First-principles data

## O12 Sm5 V2 (C2/m)
r2SCAN+U results
net magnetisation without the 4f contribution: 0.00 μB per formula unit

## pyrochlore Ho2Ru2O7
r2SCAN results
net magnetisation without the 4f contribution: 0.00 μB per formula unit

## terbium (R-3m)
r2SCAN results
net magnetisation without the 4f contribution: 0.00 μB per formula unit

## Bi7 C12 Fe8 Pr21 (Fm-3m)
r2SCAN results
net magnetisation without the 4f contribution: 0.00 μB per formula unit

## A-site-ordered perovskite HoCu3Mn4O12
r2SCAN+U results
remark: 4f levels left out
net magnetisation without the 4f contribution: 10.00 μB per formula unit
magnetization excluding 4f moments: 0.61 T
spin polarization P at EF (%, excl. 4f moments): 100

## Al8 Mn4 Sm1 (I4/mmm)
r2SCAN results
net magnetisation without the 4f contribution: 0.00 μB per formula unit

## Rb7SmFe6O2(PO4)8 (P-1)
r2SCAN+U results
net magnetisation without the 4f contribution: 0.00 μB per formula unit

## Al1 Fe1 S7 Tb3 (P6_3)
r2SCAN results
net magnetisation without the 4f contribution: 0.00 μB per formula unit

## ErCrB4 (Pbam)
r2SCAN results
net magnetisation without the 4f contribution: 0.00 μB per formula unit

## Rb2Tb2PuS6 (C2/m)
r2SCAN+rVV10 results
net magnetisation without the 4f contribution: 0.00 μB per formula unit

## Ho1 Mn2 Si2 (I4/mmm)
r2SCAN results
net magnetisation without the 4f contribution: 0.00 μB per formula unit

## 6H-perovskite Ba3SmRu2O9
r2SCAN results
net magnetisation without the 4f contribution: 0.00 μB per formula unit

## B1 Rh3 Tb1 (Pm-3m)
r2SCAN results
net magnetisation without the 4f contribution: 0.53 μB per formula unit
magnetization excluding 4f moments: 0.085 T
spin polarization P at EF (%, excl. 4f moments): 0.00

## Si4 Tb2 Ti3 (P4_12_12)
r2SCAN results
net magnetisation without the 4f contribution: 1.43 μB per formula unit
magnetization excluding 4f moments: 0.10 T
spin polarization P at EF (%, excl. 4f moments): -7

## Al1 Co2 Pr2 (Immm)
r2SCAN results
net magnetisation without the 4f contribution: 2.36 μB per formula unit
magnetization excluding 4f moments: 0.26 T
spin polarization P at EF (%, excl. 4f moments): -5

## double perovskite LiNd2OsO6
r2SCAN results
net magnetisation without the 4f contribution: 0.00 μB per formula unit